First-principles data

1. atomic O adsorbed on bare WC(0001), ending in W, coverage 1.14 per nm²: rev-vdW-DF2 (remark: the same calculation in r2SCAN+rVV10 missed its lab check) adsorption energy (negative if bound) -7.90 eV, E_ads (vs. ½ O2) -4.81 eV